First-principles data

DFT (r2SCAN) run on ordered SrSe0.25S0.75 (space group C2/m, monoclinic) finished: bulk modulus K = 50 GPa
r2SCAN+rVV10 run on Be2Nb (space group P63/mmc, hexagonal) finished: bulk modulus K = 159 GPa
DFT (r2SCAN) run on Sn3TlSr4 (space group Pmm2, orthorhombic) finished: bulk modulus K = 35 GPa
DFT (r2SCAN) run on BaSrGdBiO6 (space group P-1) finished: bulk modulus K = 125 GPa